With r²SCAN+rVV10, we obtain for the Pd(111) surface carrying 1.3 adsorbed oxygen atoms per nm², with no termination before adsorption (0.79 nm² cell) (remark: from a provisional projection; its electronic state is in doubt; r2SCAN+rVV10's magnetism here may be an artefact) a baseline mean ICOHP per surviving Pd–Pd back bond, prior to modification, surface Pd that goes on to bond 1 added O of -0.91 eV and a back-bond strength as mean ICOHP after modification, intact Pd–Pd bonds of surface Pd bonded to 1 added O of -0.77 eV.